the gas-phase reaction MoH2Cp2 + cyclo[OSiH2OSiH2OSiH2OSiH2] → MoH(OSiH2OSiH2OSiH2OSiH3)Cp2, second reactant: a molecular model of a siloxane ring of four Si; surface modeled: silica by ωB97X-D3(BJ) → Hirshfeld charge on the Mo in the product 0.51 e, Hirshfeld charge on the Si at the reaction site in the product 0.39 e
reactant complex of the gas-phase reaction Hf(CH3O)3Cp + B(OH)(OSiH3)2 → Hf(OB(OSiH3)2)(CH3O)3 + CpH, singlet; second reactant: a molecular model of boron's hydroxyl; surface modeled: silica by PW6B95-D3(BJ)//ωB97X-D3(BJ) (remark: not checked against measurements) → enthalpy at 298 K relative to the separated reactants -74.1 kJ/mol
gas-phase reaction GeMe3(NSi2H6) → GeMe3 + NSi2H6, NSi2H6: disilylamido by a collision-limit estimate on ωB97M(2)//PBE0-D3(BJ) (remark: not checked against measurements) → log10 of an upper bound on the high-pressure rate constant in s⁻¹ (200 °C) -26.2, log10 of an upper bound on the high-pressure rate constant in s⁻¹ (300 °C) -18.2, log10 of an upper bound on the high-pressure rate constant in s⁻¹ (400 °C) -12.6
cubic Mo (space group #229), substitutional S on the Mo site at the 1/2⟨111⟩ screw dislocation, slip vector 1/2⟨111⟩, line sense along ⟨111⟩, one defect per 8.1 Å of dislocation length by RPBE on PBEsol geometries (remark: the same calculation in r2SCAN missed its lab check in other metals) → binding energy to the dislocation (positive if they attract) 1.08 eV
gaseous ICl⁺, doublet, cation of: iodine monochloride by ωB97X-D3(BJ) → zero-point energy 0.030 eV, harmonic wavenumber 478 cm-1
the aqueous oxidation of the Ge-Ge bond of Ge(GeH3)(OH)2-GeH3 (a cluster model of germanium) by HOCl, 3 further explicit waters, etchant at 1 mol/L, multistep oxidation by ωB97M-V/SMD//B3LYP-D4 (remark: this method missed its lab check; the change with temperature is unreliable; B3LYP-D4 and ωB97M-V disagree, so the saddle may be misplaced; ωB97M-V's barriers for Ge and SiGe are far above those from measured etch rates) → Gibbs energy barrier at 80 °C (largest rise from the reactants or any minimum reached first) 113.9 kJ/mol, log10 of the Eyring rate per bond in s⁻¹ (80 °C, 1 mol/L of etchant) -4.0
second transition state in the aqueous cleavage of the In-O bond of In(OH)2(H2O)-OSn(OH)3 (a cluster model of an oxide of In, Ga, Zn or Sn, such as IGZO or ITO) by HCl, 3 further explicit waters, etchant at 1 mol/L, its parts already together, a path on which the metal first binds the new group; at this point: In-O breaks by B3LYP-D4/C-PCM → In-O distance (bond to the leaving group) 3.023 Å, magnitude of the imaginary frequency 84 cm-1
O atom transfer from adsorbed CH₃CCHC(CH₂)O to the Al-terminated θ-CuAl₂(001) surface, leaving CH₃CCHCCH₂* by RPBE//rev-vdW-DF2 (remark: not checked against measurements) → reaction energy (each species adsorbed separately) -1.34 eV
amorphous HfO2 with 6.7 F per nm², reaction Hf* + F* + HNMe2(g) → Hf(NMe2)* + HF(g) at a top Hf atom (originally bonded to 5 F and 1 O), 1.19 nm² cell by rev-vdW-DF2//r2SCAN+rVV10 (remark: not checked against measurements; one patch of a glass that a learned potential made; the surface is metastable, as it has a lower form) → reaction energy of the ligand's uptake 0.76 eV
isolated Cr adatom on an unsupported hBN monolayer by hybrid DFT (HSE06) (remark: the conduction band edge is a weakly bound state; such values missed their lab check) → transition level below conduction band (+1/0) 4.02 eV
three-step thermal ALD of Ir on the Ir(111) surface with sequential IrH(CO)₄, O₂ and H₂ exposures, doses: 10 Pa for 2 s then 100 Pa for 10 s then 100 Pa for 10 s, with 5 s purges by a mean-field microkinetic model on r2SCAN+rVV10//rev-vdW-DF2 (worse than guessing on published processes) (remark: this model missed its lab check; the model has no sink for the precursor's carbon, so any that stays limits growth) → lowest temperature of the ALD window (scanned from 50 to 400 °C) 50 °C
Ge–H bond-breaking reaction of Ge(SiH₃)₂F–H, a cluster model for SiGe, with OH⁻(aq), plus 3 explicit H2O, etchant conc. 1 M, proceeding associatively by r2SCAN-D4/SMD//B3LYP-D4 (remark: this method missed its lab check; the change with temperature is unreliable; ωB97M-V's barriers for Ge and SiGe are far above those from measured etch rates) → log10 of the Eyring rate per bond in s⁻¹ (80 °C, 1 mol/L of etchant) 0.5
fluorinated bixbyite In2O3(111), with 3.4 F per nm², reaction In(OCH3)3* → In vacancy + In(OCH3)3(g) at a top In atom (originally bonded to 3 O and 3 F), 1.78 nm² cell by HSE06-D3(BJ)//r2SCAN+rVV10 (remark: not checked against measurements) → desorption energy of the etch product 6.98 eV
cyclo[CH(SiCl₃)CHCHCHCH] adsorbate on tetragonal MoSi₂(112) with Si termination by rev-vdW-DF2 → zero-point energy change on adsorption 0.03 eV, net Bader charge on the adsorbate -1.10 e, work function change on adsorption (one adsorbate per 1.24 nm²) 0.05 eV, highest harmonic wavenumber of the adsorbate 3112 cm-1
Si substituting for Co at the Σ9 (221)[1-10] symmetric tilt grain boundary in fluorite CoSi2, substituting for Co 0.6 Å from the boundary plane, one antisite atom per 1.27 nm² by DFT (r2SCAN) (remark: not checked against measurements) → segregation energy from a substitutional site in bulk CoSi2 (negative if bound) -0.01 eV
zinc-blende CdS (space group #216), Crᵢ, Δμi = 0 for all elements, relative to the elemental phases by r2SCAN with HSE06 band edges (remark: a lower state may be missing; not checked against measurements) → formation energy with Fermi level in mid gap 0.65 eV, most stable charge with Fermi level in mid gap 2 e